First-principles data

Q: What does OFR2 give for MnPtNi6 [P4/mmm] (superlattice, 2/2 stacking)?
A: The density of states within about 0.4 eV of the Fermi level is 1.133 states/eV per atom, the spin polarisation near the Fermi level is -28.97 % and the largest spin moment on one atom is 3.399 μB.

Q: What does TM give for TiPdNiAl [F-43m]?
A: The density of states within about 0.4 eV of the Fermi level is 0.766 states/eV per atom.

Task: estimate the r²SCAN result for BaGa3Al [I4mm].
Answer: density of states within about 0.4 eV of the Fermi level 0.269 states/eV per atom

Task: estimate the HSE06 result for Ba2Au3Al4As [P-4m2].
Answer: density of states within about 0.4 eV of the Fermi level 0.432 states/eV per atom

Q: What does r2SCAN+SOC give for ordered Ta0.5Nb0.5B2 [P6/mmm] (superlattice, 1/1 stacking)?
A: The density of states within about 0.4 eV of the Fermi level is 0.317 states/eV per atom.

Task: estimate the revTPSS result for TaNbV2Cr2 [P-4m2] (superlattice, 2/2 stacking).
Answer: density of states within about 0.4 eV of the Fermi level 0.627 states/eV per atom

Task: estimate the r²SCAN result for Y2BiO2 [I4/mmm].
Answer: density of states within about 0.4 eV of the Fermi level 0.119 states/eV per atom

Q: What does r²SCAN give for Zr2V3W [R-3m]?
A: The density of states within about 0.4 eV of the Fermi level is 1.363 states/eV per atom.